Simulation summary

Within r2SCAN+rVV10, bis(methylammonium) hexafluorosilicate (C2/c) is found to have an electron DOS effective mass of 1.1 m0, an effective density of states at the conduction band edge at room temperature of 2.7e+19 cm⁻³, a ΔE to next CB of 0.99 eV, a hole effective mass mh* of 45 m0, a hole DOS effective mass of 22 m0 and a valence band effective density of states Nv at room temperature of 2.6e+21 cm⁻³. Within r2SCAN+rVV10, C₆H₁₄Mo₂N₂O₈S₄Zn (P2₁) is found to have an electron DOS effective mass of 16 m0, an effective density of states at the conduction band edge at room temperature of 1.5e+21 cm⁻³, a ΔE to next CB of 0.00 eV, a hole DOS effective mass of 21 m0, a valence band effective density of states Nv at room temperature of 2.4e+21 cm⁻³ and an energy separation between the two highest valence bands of 0.00 eV. NdYS3 (Pnma) was studied in DFT (r2SCAN), where its electron DOS effective mass equals 0.40 m0, its effective density of states at the conduction band edge at room temperature equals 6.4e+18 cm⁻³, its ΔE to next CB equals 0.58 eV, its hole effective mass mh* equals 0.98 m0, its hole DOS effective mass equals 1.9 m0 and its valence band effective density of states Nv at room temperature equals 6.5e+19 cm⁻³. Cs₂NaSc₃F₁₂ (R3̄m) was studied in DFT (r2SCAN), where its electron DOS effective mass equals 11 m0, its effective density of states at the conduction band edge at room temperature equals 9.4e+20 cm⁻³, its ΔE to next CB equals 0.00 eV, its hole effective mass mh* equals 9.2 m0, its hole DOS effective mass equals 16 m0 and its valence band effective density of states Nv at room temperature equals 1.7e+21 cm⁻³.